DFT results

Within PBEsol (partly with r2SCAN force constants) + T-matrix and Boltzmann transport, Cr on Ga's site in ZnInGaO4 in R3m (ordered model, charge +1, 2 unpaired electrons, no free-carrier scattering, 1e20 defects/cm³) (remark: the same calculation in r2SCAN missed its lab check on dopants that give free carriers; the defect's scattering is probably a little low; leaves out scattering by the defect's spin or reorientation; the real, disordered material conducts heat much less well) is found to have a κL ∥ c at room temperature of 16.4 W m-1 K-1.